Computed values

Crystal	Symmetry	Case	Method	Remark	E_surf [J/m^2]
K₂Li₂SnTe₄(110) surface	Fmm2, #42	8.6 Å thick layer	LDA	doubtful: it includes the strain energy of another functional's geometry	0.3
D024 ZrPt3	P63/mmc	(0001) surface, 20.8 Å film	PET-OMAD-S (machine-learned potential)	-	1.9
Rb2NaRhF6	Fm-3m	(110) surface, 12.0 Å film	LDA	doubtful: it includes the strain energy of another functional's geometry	0.6
HgSbP(112̄0) surface	P3m1, #156	3.8 Å thick layer	PBEsol	-	0.3
thorium nitride fluoride (ThNF)	R3̄m, #166	(101̄0)-oriented surface, 5.7 Å thick layer	r2SCAN+SOC	-	1.5
Sc₆In₂O(111) surface	Fm3̄m, #225	5.1 Å thick layer	LDA	doubtful: it includes the strain energy of another functional's geometry	1.5
Zr₂CoNi(010) surface	P2₁/m, #11	8.0 Å thick layer	PET-OMat-S (machine-learned potential)	-	1.8
Li2BaSrSb2	P-3m1	(11-20) surface, 9.7 Å film	HISS	doubtful: it includes the strain energy of another functional's geometry	0.6
RbMgSb	P4/nmm	(100) surface, 17.0 Å film	PBEsol	-	0.5
Pd₂AuAgSn₄(101̄0) surface	P3̄m1, #164	10.8 Å thick layer	SevenNet-l3i5 (machine-learned potential)	-	0.5
ScNi₂P₂(100) surface	I4/mmm, #139	3.7 Å thick layer	r2SCAN	-	1.7
Y₂IrNi(010) surface	Amm2, #38	7.7 Å thick layer	LDA	doubtful: it includes the strain energy of another functional's geometry	1.6